Computed values

CdHfPd2 in Fm-3m; PET-MAD-S 1.6 (machine-learned potential); volume: 17.4 Å³/atom
PdNi3 in P63/mmc; TASK; density of states within about 0.4 eV of the Fermi level: 1.479 states/eV per atom; spin polarisation near the Fermi level: -82.99 %; largest spin moment on one atom: 0.835 μB
BaSrAu3Al4As in P-4m2, 2 + 2 superlattice; HSE; formation energy: -0.62 eV/atom
TiCrAu10 in Pmma, 2/2 superlattice; GGA-PBEsol; density of states within about 0.4 eV of the Fermi level: 0.605 states/eV per atom; spin polarisation near the Fermi level: 13.84 %; largest spin moment on one atom: 3.557 μB
LiPdAu in Imma, 1/1 superlattice; GGA-PBEsol; density of states within about 0.4 eV of the Fermi level: 0.372 states/eV per atom
Co4Ni in Immm; GGA-PBEsol; volume: 10.4 Å³/atom
PdSn in Pnma; SOGGA11; density of states within about 0.4 eV of the Fermi level: 0.269 states/eV per atom
BiSeCl in P63mc; rev-vdW-DF2; volume: 29.8 Å³/atom
Au2In2Sb in P-3m1; rMS-RPBEl; computed band gap: 0.00 eV
ordered Sr0.5Ca0.5O in R-3m, 2/2 superlattice; GGA-PBEsol; hole mass (harmonic mean over directions): 0.965 m_e; shear modulus (Hill average): 66.93 GPa; Young's modulus (Hill average): 165.0 GPa; Poisson's ratio (Hill average): 0.233; longitudinal speed of sound in a polycrystal: 6.645 km/s; transverse speed of sound in a polycrystal: 3.921 km/s
La2AlFeO6 in R-3m, 2/2 superlattice; vdW-DF2; net magnetic moment: 0.27 μB/atom
Fe3Co2Ir2Cu in P4mm, 1/1 superlattice; r²SCAN; net magnetic moment: 1.74 μB/atom
Si2Ge2N4SO in Cm, 1 + 1 superlattice; SevenNet-l3i5 (machine-learned potential); volume: 14.1 Å³/atom
Th2CuAgP2O2 in P-4m2; TPSS; density of states within about 0.4 eV of the Fermi level: 0.043 states/eV per atom
PdAl2 in Fm-3m; r²SCAN; lattice constant a: 5.900 Å; density: 5.187 g/cm³; mean distance to the nearest neighbour: 2.555 Å; mean distance from Pd to its 8 nearest neighbours: 2.555 Å
NbVC2 in Pmmn, 2/2 superlattice; rMS-RPBEl; volume: 10.2 Å³/atom
ordered BaMo0.5W0.5O4 in I-4, 1/1 superlattice; SevenNet-l3i5 (machine-learned potential); bulk modulus: 54 GPa
ordered In0.5Ga0.5Se, 2D slab, bilayer, parallel stacking, Se over Se; SCAN (remark: doubtful); ionization energy: 5.66 eV
LaAuO3 in Ama2; r²SCAN; median energy of the optical transitions: 6.514 eV
Ca2Ir2In in Immm; PET-OMAD-S (machine-learned potential); volume: 21.6 Å³/atom
Cd5Y in Cmmm; r²SCAN; formation energy: -0.21 eV/atom
BaLa2Co in R3m; HISS; volume: 38.1 Å³/atom
Au3GaTe2Se2 in Fmm2, 1/1 superlattice; GGA-PBEsol; formation energy: -0.08 eV/atom
ordered Pd2AgZn0.5Hg0.5 in P4/mmm, 1/1 superlattice; MACE-MPA-0 (machine-learned potential); shear modulus (Hill average): 33.08 GPa; Young's modulus (Hill average): 90.63 GPa; elastic constant C11: 156.8 GPa; elastic constant C12: 74.28 GPa; elastic constant C13: 113.7 GPa; elastic constant C33: 135.3 GPa